DFT results

| Formula | Symmetry | Functional | Result |
|---|---|---|---|
| Ti5S8 | C2/m, No. 12 | HSE | maximum absolute local magnetic moment on Ti (atomic-sphere integration) 0.52 μ_B |
| IrNiLaO6 | P312, No. 149 | HSE | calculated band-gap energy 1.69 eV |
| Cr10BaS16 | P-1, No. 2 | r²SCAN | conduction-band density-of-states effective mass 3.1 m0; 300 K effective density of conduction-band states NC 1.3e+20 cm⁻³; energy offset of the next same-spin conduction band 0.09 eV; opposite-spin CB edge relative to the overall CB minimum 0.01 eV; hole effective mass 5.4 m0; mdh* 8.0 m0 |
| CeCa2N2 | R-3m, No. 166 | r2SCAN+rVV10 | DOS at the Fermi level 0.58 per eV per atom |